Task: estimate the PBEsol result for a sheet of SnCdO2.
Answer: ⟨d_NN⟩ 2.193 Å, thickness between the outermost atoms 1.725 Å, a-axis lattice constant 4.089 Å and mean distance between the cadmium site and the 4 closest atoms 2.164 Å

Task: estimate the LDA result for Sr3HfMn2O9 (P4mm) (-2.25% biaxial strain in the (001) plane).
Answer: density of states N(E) averaged over approximately E_F ± 0.4 eV 0.311 states/eV per atom and largest local magnetic moment (spin contribution) 2.594 Bohr magnetons

Q: What does rVV10 give for Zr3Ag4Ge2 (P-62m, No. 189) (-3% biaxial strain parallel to (0001))?
A: The density of states N(E) averaged over approximately E_F ± 0.2 eV is 0.388 states/eV per atom.

Q: What does PBE give for Ti3CN2 (Immm, No. 71)?
A: The average volume per atom is 9.8 Å3/atom.

Task: estimate the PBE result for TiGe3O8 (C2/m, No. 12) (same cell size and shape as TiSi3O8).
Answer: total (electronic + ionic) dielectric constant 19.6

Q: What does PBE give for VWN2 (Imm2, No. 44) (+0.8% uniaxial strain parallel to [001])?
A: The average volume per atom is 9.6 Å3/atom.

Task: estimate the HSE06@PBE result for KZnP (P6_3/mmc, No. 194) (+2% biaxial (0001) strain at constant perpendicular cell length).
Answer: theoretical bandgap energy 1.54 eV

Q: What does WC give for ZrAl3 (Pm-3m, No. 221) (same cell size and shape as RhAl3)?
A: The density of states N(E) averaged over approximately E_F ± 0.2 eV is 0.375 states/eV per atom and the Fermi-surface average of v_F is 8.046 10⁵ m/s.